Simulation summary

Q: What does optB88-vdW//rev-vdW-DF2 give for SiH3OC(CH3)(CHC(CH3)(O))(a) → SiH2OC(CH3)(CHC(CH3)(O))(a) + H(a) on platinum(111) (remark: the same calculation in rev-vdW-DF2 missed its lab check; a lower, chelated state may have been missed; it probably has a faster way to split; the saddle is mainly another motion than the bond's breaking)?
A: The activation barrier from the adsorbed reactant is 0.03 eV.

Task: estimate the ωB97M-V/SMD//B3LYP-D4 with 12 explicit outer waters plus a DLPNO-CCSD(T) correction found without them result for the aqueous equilibrium [MoO3(OH)]⁻ + C6H5NO2 ⇌ [MoO3(C6H4NO2)(H2O)]⁻ (ligand, in any protonation state: picolinate) (remark: not checked against measurements, and ωB97M-V/SMD's mean absolute error on binding constants is 1.8 log units).
Answer: log10 of the equilibrium constant at 25 °C 4.6

Task: estimate the r2SCAN result for diffusion of the Sc self-interstitial along the Σ11 (113)[1-10] symmetric tilt grain boundary in L12 Al3Sc (remark: not checked against measurements; a path might leave an antisite behind; may depend on the cell's width).
Answer: migration barrier (along [33-2]) 2.70 eV

Q: What does PBEsol + harmonic transition-state theory on rescaled r²SCAN geometries and vibrations give for interstitial sulfur (S(i)) diffusion in Pd (space group Fm-3m) (H2S and H2 partial pressures of 1 bar each, dilute-solution approximation, compound formation neglected) (remark: not checked against measurements; run without spin, though r2SCAN would give the crystal moments)?
A: The log10 of the permeability in atoms/(m s) (100 °C) is -2.5, the log10 of the permeability in atoms/(m s) (400 °C) is 7.4 and the log10 of the permeability in atoms/(m s) (800 °C) is 12.1.